Within r2SCAN+rVV10, Cs4ICl3 (P4/mmm) is found to have a hole self-trapping energy of 0.52 eV, a depth of the self-trapped hole's level of 1.60 eV and a hole hopping barrier of 0.10 eV. Within DFT (r2SCAN), monoclinic Ba$_6$Ga$_{10}$Al$_2$O$_{23}$(O$_2$) (C2) is found to have a hole self-trapping energy of 1.46 eV and a depth of the self-trapped hole's level of 3.06 eV.